Relaxed structures from a DFT study of these cases:
- bulk wurtzite Al0.67Sc0.33N; ordered alloy with zigzag chains of the rarer cation, stress-free
- bulk fcc Ir; stress-free
- a shorted capacitor of wurtzite Al0.67Sc0.33N (0001) between Ir(111) electrodes; 8 cation planes thick, ordered alloy with zigzag chains of the rarer cation, fcc Ir strained to fit the film, abrupt single-domain model

They can include metastable forms, forms that only their symmetry keeps from distorting, and reference structures, such as a clean host or a free molecule. Many lattices were held, and may come from another functional. Learned potentials proposed many of the starting structures, and made any amorphous part.

A periodic stack of film and electrode (32 Al, 40 Ir, 47 N and 16 Sc atoms), relaxed in r2SCAN+rVV10 with its third lattice vector free:
135
Lattice="5.6364 0 0 0 9.8101 0 3.0338 -3.5811 31.1532" pbc="T T T"
Al 2.856 1.608 0
Al 0.037 3.178 0.003
Al 0.037 6.513 -0.001
Al 2.853 8.083 0.002
N 2.93 1.721 1.893
N 5.748 3.069 1.893
N 5.749 6.626 1.89
N 2.929 7.971 1.892
N 5.524 -0.061 2.034
N 2.706 4.849 2.026
Sc 1.964 -0.06 2.369
Sc 4.778 4.848 2.369
Al 4.717 1.612 2.451
Al 1.898 3.181 2.452
Al 1.897 6.516 2.456
Al 4.714 8.078 2.455
N 4.646 1.716 4.341
N 1.826 3.081 4.343
N 4.64 7.971 4.347
N 1.824 6.619 4.35
N 2.05 -0.061 4.561
N 4.863 4.848 4.555
Sc 5.594 -0.063 4.841
Al 2.865 1.629 4.913
Al 5.681 3.167 4.92
Sc 2.783 4.85 4.863
Al 5.68 6.527 4.93
Al 2.864 8.064 4.934
N 2.946 1.736 6.792
N 5.762 3.069 6.806
N 5.758 6.626 6.818
N 2.944 7.962 6.827
N 5.519 -0.065 7.03
N 2.714 4.857 7.068
Sc 1.987 -0.048 7.272
Sc 4.814 4.847 7.321
Al 4.714 1.629 7.389
Al 1.9 3.156 7.395
Al 1.887 6.543 7.427
Al 4.718 8.058 7.424
N 4.636 1.735 9.262
N 1.82 3.047 9.266
N 1.792 6.651 9.319
N 4.642 7.951 9.318
N 2.069 -0.044 9.441
N 4.889 4.845 9.552
Sc 5.614 -0.044 9.728
Sc 2.761 4.842 9.713
Al 2.871 1.625 9.874
Al 5.697 3.137 9.872
Al 5.674 6.529 9.949
Al 2.852 8.095 9.864
N 5.779 3.013 11.744
N 2.918 8.002 11.734
N 2.951 1.738 11.753
N 5.518 -0.049 11.886
N 2.673 4.843 11.858
N 5.739 6.614 11.921
Sc 4.738 4.739 12.137
Sc 1.955 -0.026 12.265
Al 1.977 6.522 12.32
Al 4.67 8.154 12.311
Al 4.72 1.604 12.365
Al 1.905 3.174 12.361
N 4.66 1.729 14.239
N 1.856 3.108 14.235
Al 5.67 6.502 14.152
N 1.86 6.638 14.223
N 4.621 7.994 14.201
N 4.889 4.845 14.323
N 2.054 -0.04 14.397
Sc 5.608 -0.062 14.788
Al 5.707 3.183 14.839
Sc 2.82 4.867 14.836
Al 2.86 -1.705 14.88
Al 2.871 1.637 14.859
N 2.951 -1.768 16.736
N 2.941 1.743 16.725
N 5.8 3.069 16.714
N 5.486 -0.026 16.864
N 2.78 4.843 16.94
Sc 1.897 0.009 17.395
Al 4.714 1.636 17.384
Al 1.925 3.158 17.473
Sc 4.824 4.646 17.567
Al 4.45 -1.268 17.798
Al 2.606 6.526 17.767
Ir 4.424 6.925 19.713
Ir 3.052 -0.313 19.853
Ir 5.882 -0.315 19.873
Ir 4.442 2.122 19.859
Ir 7.245 2.08 19.855
Ir 2.989 4.51 19.852
Ir 5.886 4.547 19.918
Ir 7.149 7.013 19.864
Ir 4.428 -1.21 22.007
Ir 7.252 -1.151 22.004
Ir 3.041 1.274 22.02
Ir 5.816 1.275 22.032
Ir 7.255 3.688 22.05
Ir 4.408 3.77 22.025
Ir 2.99 6.201 21.985
Ir 5.809 6.169 22.03
Ir 3.006 -1.994 24.175
Ir 5.826 -1.997 24.165
Ir 4.42 0.45 24.186
Ir 7.25 0.466 24.188
Ir 3.018 2.911 24.175
Ir 5.825 2.917 24.186
Ir 4.413 5.379 24.189
Ir 7.235 5.363 24.182
Ir 7.168 -2.828 26.357
Ir 4.46 -2.735 26.364
Ir 3.033 -0.351 26.401
Ir 5.91 -0.416 26.353
Ir 4.354 2.071 26.357
Ir 7.277 2.168 26.368
Ir 3.08 4.489 26.35
Ir 5.847 4.558 26.401
Ir 5.842 1.27 28.32
Ir 3.022 6.175 28.317
Ir 7.333 -1.315 28.537
Ir 4.526 -1.044 28.535
Ir 4.511 3.593 28.533
Ir 7.337 3.853 28.533
Ir 2.867 1.273 28.586
Ir 5.685 6.183 28.581
N 7.625 -1.772 30.574
N 4.801 -0.605 30.575
N 4.803 3.136 30.568
N 7.616 4.297 30.57
N 8.013 1.264 30.746
N 5.194 6.17 30.748
Sc 5.834 1.265 30.921
Sc 3.017 6.166 30.921
